Calculated properties

Q: What does DFT-HSE06 give for Pt₂ZrMgSb₂ in P4̄m2, No. 115?
A: The computed lowest direct bandgap is 0.44 eV.